DFT results

NaSr2Pd [C2/m], neutral strontium vacancy / r2SCAN meta-GGA / ΔM_tot per vacancy 0.00 Bohr magnetons
Ag2PbP2O7(01-1) [P-1] / r2SCAN meta-GGA / VBM depth below vacuum 6.38 eV